Calculated properties

* amorphous In-Ga oxide (In:Ga = 1:5), O atom (bonded to 1 In and 2 Ga; 3.01 Å from the defect) (the higher in shift of 2 such) at interstitial H (charge -1; as H on metal; nearest metals Ga at 1.5 Å, In at 2.5 Å, Ga at 2.8 Å, Ga at 2.9 Å and Ga at 3.2 Å): DFT (r2SCAN) (remark: not checked against measurements; a learned potential made the glass; usually not the lowest form at this charge; without the cell's charged background, about 0.2 eV higher per unit of positive charge; with the core hole its sign may differ) O 1s XPS binding energy shift (initial-state approximation) referenced to the mean of all O sites in the defect-free film -0.02 eV, initial-state contribution to the O 1s binding energy shift, referenced to the same atom with no defect present 0.10 eV
* amorphous In-Zn-O with In:Zn = 1:2, O atom (bonded to 4 In; 2.77 Å from the defect) at interstitial H (charge -1; as H on metal; nearest metals Zn at 1.6 Å, In at 2.2 Å, Zn at 2.4 Å, In at 3.1 Å and Zn at 3.1 Å): DFT (r2SCAN) (remark: not checked against measurements; a learned potential made the glass; usually not the lowest form at this charge; without the cell's charged background, about 0.2 eV higher per unit of positive charge; with the core hole its sign may differ) O 1s XPS binding energy shift (initial-state approximation) referenced to the mean of all O sites in the defect-free film 0.24 eV, initial-state contribution to the O 1s binding energy shift, referenced to the same atom with no defect present 0.02 eV
* amorphous In-Ga-Zn oxide (In:Ga:Zn = 5:1:3), O atom (bonded to 2 In and 2 Zn; 3.43 Å from the defect) at an O vacancy holding one H (charge -1; as H on metal; the missing O was bonded to 2 In and 2 Zn; nearest metals Zn at 1.7 Å, Zn at 2.0 Å, In at 2.3 Å, In at 2.4 Å and Ga at 3.5 Å): DFT (r2SCAN) (remark: not checked against measurements; a learned potential made the glass; it may ionize in a larger cell; metals trap two of the electrons, and in HSE06 such forms are almost never as stable as charge +1; without the cell's charged background, about 0.2 eV higher per unit of positive charge; with the core hole its sign may differ) O 1s XPS binding energy shift (initial-state approximation) referenced to the mean of all O sites in the defect-free film 0.25 eV, initial-state contribution to the O 1s binding energy shift, referenced to the same atom with no defect present 0.03 eV
* amorphous indium gallium zinc oxide with an atomic ratio of In:Ga:Zn = 1:3:6, O atom (bonded to 2 Ga and 2 Zn; 3.87 Å from the defect) at an O vacancy holding one H (charge +1; as H on metal; the missing O was bonded to 1 Ga and 2 Zn; nearest metals Zn at 1.8 Å, Ga at 1.8 Å, Ga at 2.8 Å, Zn at 2.9 Å and Zn at 3.4 Å): DFT (r2SCAN) (remark: not checked against measurements; a learned potential made the glass; without the cell's charged background, about 0.2 eV higher per unit of positive charge; with the core hole its sign may differ) O 1s XPS binding energy shift (initial-state approximation) referenced to the mean of all O sites in the defect-free film 1.09 eV, initial-state contribution to the O 1s binding energy shift, referenced to the same atom with no defect present 0.04 eV
* InGaZnO4 (amorphous, low density, 4.75 g/cm³), O atom (bonded to 2 In, 1 Ga and 1 Zn; 2.57 Å from the defect) at an O vacancy (charge +2; the missing O was bonded to 3 In and 1 Ga; nearest metals In at 2.0 Å, In at 2.2 Å, Ga at 2.4 Å, In at 2.8 Å and Zn at 3.6 Å): DFT (r2SCAN) (remark: not checked against measurements; a learned potential made the glass; includes a lasting rearrangement of the glass; without the cell's charged background, about 0.2 eV higher per unit of positive charge; with the core hole its sign may differ) O 1s XPS binding energy shift (initial-state approximation) referenced to the mean of all O sites in the defect-free film 0.41 eV, initial-state contribution to the O 1s binding energy shift, referenced to the same atom with no defect present 0.14 eV
* amorphous In-Zn-O with In:Zn = 2:1, O atom (bonded to 2 In and 2 Zn; 3.35 Å from the defect) at interstitial H (charge -1; as H on metal; nearest metals Zn at 1.7 Å, In at 2.1 Å, In at 3.0 Å, Zn at 3.3 Å and In at 3.9 Å): DFT (r2SCAN) (remark: not checked against measurements; a learned potential made the glass; usually not the lowest form at this charge; without the cell's charged background, about 0.2 eV higher per unit of positive charge; with the core hole its sign may differ) O 1s XPS binding energy shift (initial-state approximation) referenced to the mean of all O sites in the defect-free film -0.13 eV, initial-state contribution to the O 1s binding energy shift, referenced to the same atom with no defect present -0.17 eV
* amorphous In-Zn-O with In:Zn = 1:1, O atom (bonded to 2 In and 2 Zn; 3.40 Å from the defect) at an O vacancy holding one H (charge -1; as H on metal; the missing O was bonded to 1 In and 3 Zn; nearest metals Zn at 2.2 Å, Zn at 2.2 Å, Zn at 2.2 Å, In at 2.3 Å and Zn at 2.7 Å): DFT (r2SCAN) (remark: not checked against measurements; a learned potential made the glass; it may ionize in a larger cell; metals trap two of the electrons, and in HSE06 such forms are almost never as stable as charge +1; without the cell's charged background, about 0.2 eV higher per unit of positive charge; with the core hole its sign may differ) O 1s XPS binding energy shift (initial-state approximation) referenced to the mean of all O sites in the defect-free film 0.07 eV, initial-state contribution to the O 1s binding energy shift, referenced to the same atom with no defect present 0.06 eV
* amorphous indium gallium zinc oxide with an atomic ratio of In:Ga:Zn = 1:4:1, O atom (bonded to 1 Ga and 2 Zn; 3.67 Å from the defect) at interstitial H (charge +1; as a hydroxyl; nearest metals Zn at 2.5 Å, Ga at 2.5 Å, Ga at 2.6 Å, Zn at 2.6 Å and Ga at 2.7 Å): DFT (r2SCAN) (remark: not checked against measurements; a learned potential made the glass; without the cell's charged background, about 0.2 eV higher per unit of positive charge; with the core hole its sign may differ) O 1s XPS binding energy shift (initial-state approximation) referenced to the mean of all O sites in the defect-free film -0.57 eV, initial-state contribution to the O 1s binding energy shift, referenced to the same atom with no defect present 0.10 eV
* amorphous In-Ga-O with In:Ga = 1:2, O atom (bonded to 3 Ga; 3.14 Å from the defect) at interstitial H (charge +1; as a hydroxyl; nearest metals Ga at 2.2 Å, Ga at 2.4 Å, Ga at 2.5 Å, In at 2.9 Å and Ga at 3.3 Å): DFT (r2SCAN) (remark: not checked against measurements; a learned potential made the glass; without the cell's charged background, about 0.2 eV higher per unit of positive charge; with the core hole its sign may differ) O 1s XPS binding energy shift (initial-state approximation) referenced to the mean of all O sites in the defect-free film 0.04 eV, initial-state contribution to the O 1s binding energy shift, referenced to the same atom with no defect present 0.03 eV
* amorphous In-Zn-O with In:Zn = 5:1, O atom (bonded to 3 In and 1 Zn; 2.83 Å from the defect) at an O vacancy with one H 2.8 Å away (charge -1; as H on metal; the missing O was bonded to 3 In; the metals nearest to the vacant site are In at 1.5 Å, In at 1.9 Å, In at 2.3 Å, In at 2.8 Å and In at 3.4 Å): DFT (r2SCAN) (remark: not checked against measurements; a learned potential made the glass; metals trap two of the electrons, and in HSE06 such forms are almost never as stable as charge +1; without the cell's charged background, about 0.2 eV higher per unit of positive charge; with the core hole its sign may differ) O 1s XPS binding energy shift (initial-state approximation) referenced to the mean of all O sites in the defect-free film 0.28 eV, initial-state contribution to the O 1s binding energy shift, referenced to the same atom with no defect present 0.13 eV
* amorphous Ga-Zn-O with Ga:Zn = 5:1, O atom (bonded to 3 Ga; 3.56 Å from the defect) at an O vacancy holding one H (charge +1; as H on metal; the missing O was bonded to 3 Ga; nearest metals Ga at 1.9 Å, Ga at 2.0 Å, Ga at 2.3 Å, Ga at 3.4 Å and Ga at 3.4 Å): DFT (r2SCAN) (remark: not checked against measurements; a learned potential made the glass; without the cell's charged background, about 0.2 eV higher per unit of positive charge; with the core hole its sign may differ) O 1s XPS binding energy shift (initial-state approximation) referenced to the mean of all O sites in the defect-free film -0.49 eV, initial-state contribution to the O 1s binding energy shift, referenced to the same atom with no defect present 0.09 eV
* amorphous indium gallium zinc oxide with an atomic ratio of In:Ga:Zn = 1:1:2, O atom (bonded to 2 Ga and 1 Zn; 3.35 Å from the defect) at an O vacancy (charge +2; the missing O was bonded to 2 Ga and 1 Zn; nearest metals Zn at 2.6 Å, Ga at 2.9 Å, Ga at 3.0 Å, Zn at 3.1 Å and Zn at 3.2 Å): DFT (r2SCAN) (remark: not checked against measurements; a learned potential made the glass; includes a lasting rearrangement of the glass; without the cell's charged background, about 0.2 eV higher per unit of positive charge; with the core hole its sign may differ) O 1s XPS binding energy shift (initial-state approximation) referenced to the mean of all O sites in the defect-free film 0.47 eV, initial-state contribution to the O 1s binding energy shift, referenced to the same atom with no defect present 0.64 eV
* amorphous Ga-Zn-O with Ga:Zn = 1:5, O atom (bonded to 1 Ga and 2 Zn; 3.39 Å from the defect) at an O vacancy holding one H (charge -1; as H on metal; the missing O was bonded to 2 Ga and 1 Zn; nearest metals Ga at 1.4 Å, Ga at 1.6 Å, Zn at 1.7 Å, Zn at 3.2 Å and Zn at 3.3 Å): DFT (r2SCAN) (remark: not checked against measurements; a learned potential made the glass; it may ionize in a larger cell; metals trap two of the electrons, and in HSE06 such forms are almost never as stable as charge +1; without the cell's charged background, about 0.2 eV higher per unit of positive charge; with the core hole its sign may differ) O 1s XPS binding energy shift (initial-state approximation) referenced to the mean of all O sites in the defect-free film -0.50 eV, initial-state contribution to the O 1s binding energy shift, referenced to the same atom with no defect present -0.01 eV
* amorphous In-Ga-Zn oxide (In:Ga:Zn = 3:1:1), O atom (bonded to 3 In and 1 Ga; 2.64 Å from the defect) at interstitial H (charge +1; as a hydroxyl; nearest metals In at 2.3 Å, In at 2.6 Å, In at 2.7 Å, In at 2.9 Å and In at 3.3 Å): DFT (r2SCAN) (remark: not checked against measurements; a learned potential made the glass; includes a lasting rearrangement of the glass; without the cell's charged background, about 0.2 eV higher per unit of positive charge; with the core hole its sign may differ) O 1s XPS binding energy shift (initial-state approximation) referenced to the mean of all O sites in the defect-free film -0.10 eV, initial-state contribution to the O 1s binding energy shift, referenced to the same atom with no defect present 0.09 eV
* amorphous In-Ga-Zn oxide (In:Ga:Zn = 2:1:3), O atom (bonded to 1 In, 1 Ga and 2 Zn; 2.88 Å from the defect) at an O vacancy (charge 0; the missing O was bonded to 1 In, 1 Ga and 1 Zn; nearest metals Ga at 1.7 Å, Zn at 1.7 Å, In at 2.2 Å, In at 3.0 Å and Zn at 3.3 Å): DFT (r2SCAN) (remark: not checked against measurements; a learned potential made the glass; with the core hole its sign may differ) O 1s XPS binding energy shift (initial-state approximation) referenced to the mean of all O sites in the defect-free film 0.55 eV, initial-state contribution to the O 1s binding energy shift, referenced to the same atom with no defect present 0.22 eV
* amorphous In-Ga oxide (In:Ga = 2:1), O atom (bonded to 3 In and 1 Ga; to 4 In and 1 Ga without the defect; 3.13 Å from the defect) at interstitial H (charge -1; as H on metal; nearest metals In at 1.8 Å, In at 1.9 Å, In at 2.9 Å, In at 3.0 Å and Ga at 3.7 Å): DFT (r2SCAN) (remark: not checked against measurements; a learned potential made the glass; usually not the lowest form at this charge; without the cell's charged background, about 0.2 eV higher per unit of positive charge; with the core hole its sign may differ) O 1s XPS binding energy shift (initial-state approximation) referenced to the mean of all O sites in the defect-free film -0.23 eV, initial-state contribution to the O 1s binding energy shift, referenced to the same atom with no defect present -0.31 eV
* Ga2O3 in the amorphous state, O atom (bonded to 3 Ga; 4.00 Å from the defect) (the lower in shift of 2 such) at interstitial H (charge -1; as a hydroxyl; nearest metals Ga at 2.4 Å, Ga at 2.6 Å, Ga at 3.0 Å, Ga at 3.4 Å and Ga at 3.4 Å): DFT (r2SCAN) (remark: not checked against measurements; a learned potential made the glass; metals trap two of the electrons; includes a lasting rearrangement of the glass; without the cell's charged background, about 0.2 eV higher per unit of positive charge; with the core hole its sign may differ) O 1s XPS binding energy shift (initial-state approximation) referenced to the mean of all O sites in the defect-free film -0.14 eV, initial-state contribution to the O 1s binding energy shift, referenced to the same atom with no defect present -0.67 eV
* amorphous In-Ga-Zn oxide (In:Ga:Zn = 1:2:1), O atom (bonded to 2 Ga and 1 Zn; to 1 In, 2 Ga and 1 Zn without the defect; 2.82 Å from the defect) at an O vacancy holding one H (charge +1; as H on metal; the missing O was bonded to 1 In and 2 Ga; nearest metals Ga at 1.8 Å, Ga at 2.2 Å, In at 3.3 Å, In at 3.4 Å and Ga at 3.5 Å): DFT (r2SCAN) (remark: not checked against measurements; a learned potential made the glass; without the cell's charged background, about 0.2 eV higher per unit of positive charge; with the core hole its sign may differ) O 1s XPS binding energy shift (initial-state approximation) referenced to the mean of all O sites in the defect-free film 0.10 eV, initial-state contribution to the O 1s binding energy shift, referenced to the same atom with no defect present -0.04 eV
* amorphous Ga-Zn-O with Ga:Zn = 1:1, O atom (bonded to 2 Ga and 1 Zn; 3.87 Å from the defect) at an O vacancy holding one H (charge -1; as H on metal; the missing O was bonded to 2 Ga and 2 Zn; nearest metals Ga at 1.1 Å, Ga at 1.7 Å, Zn at 2.3 Å, Zn at 2.4 Å and Zn at 3.5 Å): DFT (r2SCAN) (remark: not checked against measurements; a learned potential made the glass; metals trap two of the electrons; without the cell's charged background, about 0.2 eV higher per unit of positive charge; with the core hole its sign may differ) O 1s XPS binding energy shift (initial-state approximation) referenced to the mean of all O sites in the defect-free film -0.33 eV, initial-state contribution to the O 1s binding energy shift, referenced to the same atom with no defect present -0.08 eV
* amorphous indium gallium zinc oxide with an atomic ratio of In:Ga:Zn = 2:3:1, O atom (bonded to 1 In and 2 Ga; 3.01 Å from the defect) at an O vacancy (charge +2; the missing O was bonded to 1 In, 2 Ga and 1 Zn; nearest metals Zn at 2.2 Å, Ga at 2.3 Å, Ga at 2.3 Å, In at 2.5 Å and Ga at 3.3 Å): DFT (r2SCAN) (remark: not checked against measurements; a learned potential made the glass; includes a lasting rearrangement of the glass; without the cell's charged background, about 0.2 eV higher per unit of positive charge; with the core hole its sign may differ) O 1s XPS binding energy shift (initial-state approximation) referenced to the mean of all O sites in the defect-free film 0.43 eV, initial-state contribution to the O 1s binding energy shift, referenced to the same atom with no defect present 0.21 eV
* amorphous In-Ga-Zn oxide (In:Ga:Zn = 4:1:1), O atom (bonded to 3 In; 3.77 Å from the defect) at an O vacancy holding one H (charge -1; as H on metal; the missing O was bonded to 3 In; nearest metals In at 1.4 Å, In at 2.2 Å, In at 2.6 Å, In at 3.6 Å and Ga at 3.8 Å): DFT (r2SCAN) (remark: not checked against measurements; a learned potential made the glass; metals trap two of the electrons, and in HSE06 such forms are almost never as stable as charge +1; includes a lasting rearrangement of the glass; without the cell's charged background, about 0.2 eV higher per unit of positive charge; with the core hole its sign may differ) O 1s XPS binding energy shift (initial-state approximation) referenced to the mean of all O sites in the defect-free film -0.23 eV, initial-state contribution to the O 1s binding energy shift, referenced to the same atom with no defect present 0.17 eV
* amorphous Ga-Zn oxide (Ga:Zn = 1:2), O atom (neighbours Ga at 1.91 Å (which has 4 O), Zn at 2.00 Å (4 O), Zn at 2.00 Å (4 O), Zn at 2.04 Å (4 O)), defect-free, quenched sample 5: DFT (r2SCAN) (remark: not checked against measurements; a learned potential made the glass) O 1s XPS binding energy shift (initial-state approximation) referenced to the mean of all O sites in the defect-free film 0.45 eV
* amorphous In-Ga-O with In:Ga = 3:1, O atom (bonded to 3 In and 1 Ga; 2.90 Å from the defect) (the higher in shift of 2 such) at an O vacancy (charge 0; the missing O was bonded to 3 In and 1 Ga; nearest metals Ga at 1.6 Å, In at 2.0 Å, In at 2.3 Å, In at 2.7 Å and Ga at 3.4 Å): DFT (r2SCAN) (remark: not checked against measurements; a learned potential made the glass; it may ionize in a larger cell; with the core hole its sign may differ) O 1s XPS binding energy shift (initial-state approximation) referenced to the mean of all O sites in the defect-free film -0.09 eV, initial-state contribution to the O 1s binding energy shift, referenced to the same atom with no defect present 0.05 eV
* amorphous Ga-Zn-O with Ga:Zn = 2:1, O atom (bonded to 1 Ga and 2 Zn; 3.22 Å from the defect) at an O vacancy (charge +2; the missing O was bonded to 2 Ga and 1 Zn; nearest metals Zn at 2.2 Å, Ga at 2.7 Å, Ga at 3.3 Å, Ga at 3.5 Å and Zn at 3.5 Å): DFT (r2SCAN) (remark: not checked against measurements; a learned potential made the glass; without the cell's charged background, about 0.2 eV higher per unit of positive charge; with the core hole its sign may differ) O 1s XPS binding energy shift (initial-state approximation) referenced to the mean of all O sites in the defect-free film -0.40 eV, initial-state contribution to the O 1s binding energy shift, referenced to the same atom with no defect present 0.38 eV